Ta((CH3)3CN) adsorbed on Al-terminated Al3Ta(110) precovered with 17.2 Al per nm², 1.4 nm² cell by rev-vdW-DF2 (remark: the surface itself rearranges; the layer rearranges into a higher form than its reference, and a lower one may exist; an adsorbed state may be short-lived) => shortest adsorbate-to-substrate Ta–Al bond distance 2.59 angstrom, shortest adsorbate-to-substrate N–Al bond distance 1.94 angstrom, C–C bond length in the adsorbate 1.53 angstrom, internal Ta-C bond length of the adsorbate 2.79 angstrom, internal Ta-N bond length of the adsorbate 2.15 angstrom, internal C-N bond length of the adsorbate 1.50 angstrom